Computed values

HISS predicts that RhTeS2 (space group C2/m) (+1.6% biaxial strain in the (001) plane) has a volume of 21.2 Å³ per atom.

MS-B86bl predicts that MoFe3Si2 (space group P4/mmm) has a volume of 11.1 Å³ per atom.